compound & case & method & remark & adsorbate-induced VL shift vs. the surface before adsorption [eV] \\
\hline
(101) surface of α-cristobalite SiO2 with a single-silanol density of 4.9 nm⁻² & adsorbed product of the step O-H* + SiH2(NHtBu)2 → O-SiH2(NHtBu)* + tBuNH2, coverage 0.61 × 10¹⁴ cm⁻² & r²SCAN on r²SCAN+rVV10 geometries & the product may have lower forms & -0.42 \\